Computed values

We ran hybrid DFT (HSE06) on N vacancy close to the GaN(1-100)/SiO2 interface (1.8 Å into the GaN from interface 2, at a site bonded to 4 Ga) (remark: one site in one model; one charge is only metastable; this method missed its lab check) and found that its transition level above valence band of GaN (-1/-3) is 4.65 eV, its transition level below conduction band of GaN (-1/-3) is -1.44 eV, its transition level above valence band of amorphous SiO2 (-1/-3) is 5.92 eV and its transition level below conduction band of amorphous SiO2 (-1/-3) is 1.55 eV.

We ran TASK on H interstitial near Si3N4 on both polar faces of GaN (2.5 Å into the amorphous Si3N4 from interface 2, the N face, (000-1), of GaN against Si3N4, bonded to 1 N at charge +1, bonded to 1 Si at charge -1) (remark: one site in one model; its depth differs with its charge; the same calculation in HSE06 missed its lab check) and found that its transition level above valence band of GaN (+1/-1) is 3.04 eV.

We ran DFT (r2SCAN) on O vacancy close to the GaN(0001)/Al2O3 interface (2.7 Å into the amorphous Al2O3 from interface 1, the Ga face, (0001), of GaN against Al2O3, at a site bonded to 3 Al) (remark: one site in one model; one charge is only metastable; includes a wider rearrangement of the stack; the carrier is trapped on other atoms nearby; not converged with the cell's size; a lower structure may be missing; the same calculation in HSE06 missed its lab check) and found that its transition level above valence band of GaN (+2/+1) is 3.29 eV.